Calculated properties

At the r²SCAN level, a neutral Co-on-Sb antisite defect (Co$_{\mathrm{Sb}}$) in CoNiInSb [Pmma] (32-atom host supercell, chemical potentials taken from the elemental phases) shows an energy of formation of 2.3 eV.

At the GGA-PBEsol level, a Eu substitutional on La (Eu$_{\mathrm{La}}$) in rhombohedral LaGaO$_3$ [R$\bar{3}$c] (1/8 substitution) shows an a of 5.517 Å, a length of lattice vector c of 13.24 Å, a ⟨d$_{NN}$⟩ (dopant site, 3-fold coordination) of 2.345 Å and a lattice volume change on a per-atom basis of -0.441 %.

At the MS-B86bl level, a two-dimensional structure of AsNbO$_4$ [P$\bar{1}$] (layer count 1) shows a calculated band gap of 3.3 eV.

At the mBEEF level, HfSn2GeO8 [Immm] (remark: doubtful: it includes the strain energy of another functional's geometry) shows a formation energy of -2.3 eV per atom.